formula & space group & case & theory & E$_{vac}$ − E$_F$ [eV] \\
\hline
NdMnB$_4$ & Pbam & (110) surface & r²SCAN & 3.16 \\
CaCu$_2$Ga$_8$ & I4/mmm & (001) surface & r²SCAN & 3.22 \\